DFT results

an interstitial O2 molecule in amorphous Ga-Zn oxide (Ga:Zn = 5:1) (mean over sites beside voids) was studied in HISS + transition-state theory with r²SCAN prefactors (remark: a learned potential made the glass; not checked against measurements; it may sooner change its charge at most sites; a lower hop is often missed; one hop doesn't show how mobile it is), where its log10 of the lowest-energy-barrier O$_{2}$ hop rate per second at 100 °C (charge 0) equals -14.2, its log10 of the lowest-energy-barrier O$_{2}$ hop rate per second at 250 °C (charge 0) equals -6.6 and its log10 of the lowest-energy-barrier O$_{2}$ hop rate per second at 400 °C (charge 0) equals -2.3.

Within r²SCAN + transition-state theory, interstitial O in amorphous In-Ga-Zn oxide (In:Ga:Zn = 2:1:3) (mean over sites) (remark: a learned potential made the glass; not checked against measurements; it may sooner change its charge at some sites; a lower hop is often missed) is found to have a log10 ν for the lowest-barrier move of the extra oxide ion, ν in s⁻¹, q = -2, at 100 °C of 0.1, a log10 ν for the lowest-barrier move of the extra oxide ion, ν in s⁻¹, q = -2, at 250 °C of 3.8 and a log10 ν for the lowest-barrier move of the extra oxide ion, ν in s⁻¹, q = -2, at 400 °C of 5.8.